DFT results

crystal & space group & case & theory & remark & result \\
\hline
monoclinic Ni$_2$Pd(001) surface & No. 15 & d$_{slab}$ = 10.5 Å & DFT (PBEsol) & - & N(E) within ~0.2 eV of E$_F$ 1.683 states/eV per atom; spin polarization near E$_F$ -79.43 %; max. atomic spin moment m$_s$ 0.775 Bohr magnetons \\
tetragonal K$_2$NbO$_6$Ta & No. 123 & Zr replacing Ta (ZrTa), substituted fraction x = 1/4 & DFT-LDA & - & substitution energy 1.12 eV \\
GaAlO3 & R3c & (11-20) surface, 4.9 Å film & PBE+D3(BJ) & - & ionization potential 6.79 eV \\
monoclinic MoReSe$_4$ & No. 8 & - & rev-vdW-DF2 & - & ΔE$_f$ -0.40 eV/atom \\
HfTa2NbO8 & Imm2 & (010) surface, 10.5 Å film & r2SCAN meta-GGA & - & N(E) within ~0.2 eV of E$_F$ 0.362 states/eV per atom \\
cubic Ba$_2$O$_6$TaZr & No. 225 & Hf replacing Zr (HfZr), substituted fraction x = 1/4 & DFT (PBEsol) & - & lattice constant a 8.264 angstrom; average distance from the dopant site to its 6 nearest neighbors 2.093 angstrom; ΔV/V (per-atom volumes) -0.333 % \\
orthorhombic Ag$_4$Cs$_3$KO$_4$ & No. 44 & - & AM05 & - & electron band mass 0.45 m_e \\
trigonal SeTeW & No. 164 & two-dimensional crystal, N = 4 layers & rev-vdW-DF2 & - & mean nearest-neighbor separation 2.616 angstrom; z$_{max}$ − z$_{min}$ of the atomic positions 23.83 angstrom; avg. interlayer spacing 6.745 angstrom \\
Al2PAs & Pmn21 & - & AM05 & doubtful & electron band mass 0.32 m_e \\
orthorhombic GeMoO$_4$(010) surface & No. 65 & d$_{slab}$ = 10.1 Å & AM05 & not the ground state & total magnetic moment per atom 0.18 μB/atom \\
monoclinic InN$_5$Sc$_4$ & No. 12 & - & PET-MAD-S 1.6+D3(BJ) (machine-learned potential) & - & VRH shear modulus G 145.8 GPa; VRH Young's modulus 350.5 GPa \\
monoclinic Al$_2$NbO$_8$Ta & No. 8 & - & r²SCAN+rVV10 & - & electron band mass 2.67 m_e \\